Computed values

compound	space group	system	theory	remark	result	expt.
RbLiSnCl₆	P312, trigonal	under 3 GPa	BLYP	-	calculated Eg^dir 3.066 eV	-
Sr₂Se₃	I4₁md, tetragonal	-	DFT-HSE06	-	calculated Eg^dir 1.315 eV	-
K₄H₂ClBr	P2/m, monoclinic	under 2 GPa	TASK	-	calculated Eg^dir 6.844 eV	-
SrS₂	I4/mcm, tetragonal	-	GLLB-SC	-	calculated Eg^dir 3.420 eV	-
Sb2Te2O7	C2/m	-	DD-r²SCANH+SOC	-	calculated Eg^dir 4.453 eV	-
MgCdO2	Pmmn	on the lattice of MgZnO2	PBEsol+D3(BJ)	-	calculated Eg^dir 2.519 eV	-
LiBaAlSb₂	I4̄m2, tetragonal	-	DFT-PBEsol	doubtful: the gap is so narrow that the bands may be crossed or inverted	calculated Eg^dir 0.190 eV	-
Al₄NP₃	Amm2, orthorhombic	keeping the Ga₄NP₃ lattice	SCAN+rVV10	doubtful: the gap is so narrow that the bands may be crossed or inverted	calculated Eg^dir 0.092 eV	-
Ca₂NBr	R3m, rhombohedral	-	v2-sregTM	-	calculated Eg^dir 2.523 eV	-
Ba2ScBiO6	Fm-3m	-	DFT-HSE06	-	calculated Eg^dir 3.483 eV	-
ordered In₀.₅Al₀.₅N	R3̄m, rhombohedral	under 7.5 GPa	DD-PBE0	-	calculated Eg^dir 3.658 eV	In0.5Al0.5N (alloy, wurtzite, P63mc): optical gap = 2.56 eV (film, sputtered on sapphire, degenerate n-type 10^20-10^21 cm-3, Burstein-Moss shifted)
ScAs₃Se₆	R3m, rhombohedral	-	r²SCAN0	-	calculated Eg^dir 1.830 eV	-
K₄CdAs₂	R3̄m, rhombohedral	under 6 GPa	HSE06@PBE	-	calculated Eg^dir 1.854 eV	-
RbYS₂	R3̄m, rhombohedral	-	DFT-PBEsol	-	calculated Eg^dir 2.833 eV	-
Al7P2As5	R3m	on the lattice of Ga7P2As5	HISS	-	calculated Eg^dir 3.372 eV	-
BeZnGe₂N₄	I4̄, tetragonal	under 4.5 GPa	DFT-HSE06	-	calculated Eg^dir 3.967 eV	-
AgCuCdSiSe4	I-4	+3.6% uniaxial strain along [110], other dimensions held	DFT-HSE06	-	calculated Eg^dir 1.205 eV; strain energy per atom 8.693 meV/atom; uniaxial normal stress (compression negative) 3.094 GPa	-
ordered In₀.₅Al₀.₂₅Ga₀.₂₅P₀.₅Sb₀.₅	Cm, monoclinic	under biaxial strain of -0.8% in the (010) plane	TPSSh	-	calculated Eg^dir 1.062 eV	-
SiS₂	Pna2₁, orthorhombic	(001) in-plane biaxial strain of +1.5%, no out-of-plane cell relaxation	DFT-HSE06	-	calculated Eg^dir 4.337 eV; strain energy per atom 2.030 meV/atom; average of the two in-plane principal stresses (tension taken as positive) 0.928 GPa	-
GaAl₂P₃	I4̄m2, tetragonal	under 2 GPa	GLLB-SC	-	calculated Eg^dir 2.941 eV	-
Ba₂ZrPbO₆	Fm3̄m, cubic	+1% strain along the [111] axis, no transverse cell relaxation	DFT-HSE06	-	calculated Eg^dir 3.776 eV	-
ordered CdS₀.₂Se₀.₆Te₀.₂	R3m, rhombohedral	under 8 GPa	DFT-r2SCAN	-	calculated Eg^dir 0.594 eV	-
pyrochlore Sc2Si2O7	Fd-3m	-1% biaxial strain in the (111) plane	DD-RSH-CAM	-	calculated Eg^dir 7.652 eV	-
CaZn₃Te₄	Pm, monoclinic	-	DFT-HSE06	-	calculated Eg^dir 1.917 eV	-